DFT results

* TaCrB$_{4}$ (P6/mmm, no. 191), (11$\bar{2}$0) surface, film thickness 4.6 Å: HSE06 (remark: doubtful: the result may owe much to the strain of another method's geometry) magnetization M 0.25 μB per atom
* Ag$_{2}$CuSnS$_{4}$ (I$\bar{4}$, no. 82), neutral Sn self-interstitial, 32 atoms per supercell, pure elements as reference: r2SCAN E$_{form}$ 0.40 eV
* Rh$_{2}$Pt (P$\bar{3}$m1, no. 164), Ir at the Pt position, 1 out of 9: MS-B86bl (remark: doubtful: it includes the strain energy of another functional's geometry) energy of substitution 0.11 eV
* Pt3Au (Pmmm): r2SCAN unit-cell edge length a 2.815 Å, unit-cell parameter b 4.000 Å, unit cell dimension c 5.617 Å, volumetric mass density 20.54 g cm⁻³, avg. NN distance r$_{NN}$ 2.767 Å, minimum interatomic distance 2.730 Å
* Sc$_{3}$Ir$_{2}$Cu (P4/mmm, no. 123), (1 1 0) surface, film thickness 4.4 Å: PBEsol (remark: doubtful) density of states within about 0.2 eV of the Fermi energy 0.665 states/eV per atom
* Ca$_{8}$Bi$_{5}$S (I$\bar{4}$, no. 82), Pb at the Bi position (site 1 of 2), 1 out of 10: optB88-vdW density of states within about 0.4 eV of the Fermi energy 0.372 states/eV per atom
* Ca$_{2}$AgZn$_{4}$Ge$_{3}$ (P$\bar{4}$m2, no. 115), neutral Ag on the Zn site (site 3 of 3), 30-atom simulation cell: HSE06 density of states within about 0.4 eV of the Fermi energy 0.227 states/eV per atom
* Ta$_{3}$RuSe$_{8}$ (Cm, no. 8), Bi at the Se position (site 3 of 4), 1 out of 16: r2SCAN (remark: doubtful: the cells may differ in a second way, such as a distortion that only some of them made, so their differences needn't come from the stated change) density of states within about 0.4 eV of the Fermi energy 0.353 states/eV per atom